At the PBEsol level, CrMoN2 (P4/mmm, #123) (under an applied pressure of 9 GPa) shows a lattice parameter along the a axis of 2.954 Å, a c of 4.141 Å, a crystallographic density Dx of 8.086 g/cm³, an average nearest-neighbor distance of 2.070 Å, a minimum first-shell distance around Mo of 2.070 Å and a maximum first-shell Mo–neighbour separation r_max of 2.089 Å.
At the r2SCAN level, HfRh4In2Si (P4/mmm, #123) (biaxially strained by -1% in the (001) plane) shows a lattice parameter along the a axis of 4.235 Å, a c of 6.926 Å, a crystallographic density Dx of 11.34 g/cm³, an average nearest-neighbor distance of 2.694 Å, a minimum first-shell distance around Hf of 2.825 Å and a maximum first-shell Hf–neighbour separation r_max of 2.994 Å.
At the r2SCAN level, ZrPtAl (P-62m) (-3% uniaxial strain along [1-100]) shows a lattice parameter along the a axis of 6.668 Å, a c of 4.061 Å, a crystallographic density Dx of 9.847 g/cm³, an average nearest-neighbor distance of 2.647 Å, a minimum first-shell distance around Al of 2.560 Å and a maximum first-shell Al–neighbour separation r_max of 3.194 Å.
According to r2SCAN, Y3Tl (Pm-3m) (+0.75% biaxial strain in the (111) plane) has a lattice parameter along the a axis of 4.873 Å, a crystallographic density Dx of 6.759 g/cm³, an average nearest-neighbor distance of 3.431 Å, a minimum first-shell distance around Y of 3.431 Å, a maximum first-shell Y–neighbour separation r_max of 3.461 Å and a (111) out-of-plane strain of -0.520 %.